Calculated properties

formula; space group; case; theory; remark; result
CH3C(CH2)(CH3)NH2 adsorbed on Cu(111); -; -; r2SCAN+rVV10//rev-vdW-DF2; the same calculation in rev-vdW-DF2 missed its lab check; formation energy (against CH4(g), NH3(g) and H2(g)) 2.84 eV
amorphous InGaZnO4 cooled from the melt at 270 K/ps; -; Ga atom (bonded to 5 O at 1.86 to 2.11 Å), defect-free quenched configuration #5; r²SCAN; "such values missed their lab check; a learned potential made the glass"; "quadrupole coupling C_Q of ⁷¹Ga 24.6 MHz; field-gradient asymmetry η 0.83"
cubic Al; Fm-3m; free-standing 1.15 nm thick (111) film, 5-atomic-layer slab, ordered H adsorption on the top side at a coverage of 7.3 × 10¹⁴ atoms/cm²; r²SCAN; "this method missed its lab check on elements' work functions; the adsorbed layer is unstable against desorbing as molecules"; work function (mean of the top and bottom faces) 4.01 eV
Ti-for-Al substitution at the (211) twin boundary in θ-CuAl2; -; Al substitutional site, 1.5 Å off the boundary plane, 1 solute/0.74 nm²; r²SCAN; not checked against measurements; segregation energy from a substitutional site in bulk CuAl2 (negative if bound) -0.29 eV
interstitial H2 in a-InGaZnO with In:Ga:Zn = 1:2:1; -; Fermi level at the bottom of the conduction band, with H2 gas as the reference state; r²SCAN; "a learned potential made the glass; not checked against measurements"; standard deviation over sites beside voids of the formation energy (charge 0, where H2 stays whole) 0.10 eV
stepped Mo(110) with a close-packed step and a single Mo adatom; -; -; transition-state theory on r2SCAN+rVV10; "this method missed its lab check on barriers; the slab's magnetism may be an artefact"; "rate per path of hopping on the terrace (25 °C) 47 s⁻¹; rate per path of hopping on the terrace (100 °C) 6400 s⁻¹; rate per path of hopping on the terrace (250 °C) 1.7e+06 s⁻¹; rate per path of hopping on the terrace (400 °C) 3.9e+07 s⁻¹"
Sb-doped antipolar orthorhombic Pbca ZrO2 with 12.5% Sb on the cation sites and 3.12% charge-compensating O vacancies on the O sites; -; 0 GPa, Zr28Sb4O62 quasirandom supercell, single configuration; r2SCAN+rVV10; -; "effective coordination number of Sb 4.7; mean bond length of Sb 2.154 Å; effective coordination number of Zr 6.6; mean bond length of Zr 2.145 Å; effective coordination number of O 3.3; mean bond length of O 2.146 Å"
unsupported 8-cation-layer (101) slab cleaved from ferroelectric o-ZrO2 (Pca21); -; polar c axis, 1 O replaced by 2 F apiece on each surface per 37 Å² cell, faces labeled by the as-cut polarization; PBEsol on r2SCAN+rVV10 geometries; not checked against measurements; energy of the crystal that it was cut from relative to the bulk monoclinic (P21/c) phase 52.3 meV per cation